crystal  symmetry  system  functional  result
Li4ZnSi3  P3m1  -  r2SCAN+rVV10  cell volume per atom 15.2 A^3/atom
Heusler ScNi2In  -  -  r2SCAN  planar-surface αs 42 %; plasmonic FOM (−Re ε/Im ε) at 800 nm 0.45; optical reflectance for 800 nm light 59 %; luminous transmittance in daylight (10 nm film) 35 %
BaPd2P4  I4/mmm  -  r2SCAN+rVV10, for the best-conducting or the mean polarisation  lowest plasmon energy for the most conductive or the average polarisation 14.14 eV
Rb2Na3Mg2Sb6  P4mm  -  r2SCAN  total magnetic moment per atom 0.00 Bohr magnetons per atom
BaSrPt  R3m  -  a learned potential, at 300 K with vibrations, on a structure that the potential relaxed and DFT didn't  V(300 K) from an ML potential including phonons 40.83 A^3/atom
KSb3O4Cl2  Amm2  -  r2SCAN+rVV10  total magnetic moment per atom 0.00 Bohr magnetons per atom
RbGaSe2  C2/c  -  r2SCAN  signed distance to the hull of all other phases (positive above) 34 meV per atom
TlFeO2  I-42d  -  r2SCAN  cell volume per atom 16.4 A^3/atom
LiBaLuSe3  Cmcm  -  r2SCAN+rVV10  total magnetic moment per atom 0.00 Bohr magnetons per atom
Li2NbSbO6  P-1  -  r2SCAN  cell volume per atom 11.6 A^3/atom
BePH  P4/nmm  -  r2SCAN  high-frequency relative permittivity 5.22; lowest optical phonon frequency at Γ -115 1/cm; maximum phonon frequency ω_max at Γ (with NAC) 2462 1/cm
V2O5  C2/m  temperature: 300  Boltzmann equation in PET-OMat, on a structure that the potential relaxed and DFT didn't  mean free path above which phonons carry half of the heat at 300 K (Boltzmann transport, machine-learned potential) 5.4 nm
CaIn2P2  P63/mmc  -  r2SCAN+rVV10  total magnetic moment per atom 0.00 Bohr magnetons per atom
W4CrSiB2  I4/mcm  -  PBEsol  total magnetic moment per atom 0.00 Bohr magnetons per atom
Zr2Ir  I4/mcm  -  r2SCAN+rVV10  ΔEf -0.71 eV/atom
Nb12AlGe2Sb(211) slab  Fm-3  -  PBEsol  surface energy per unit area 2.14 J m-2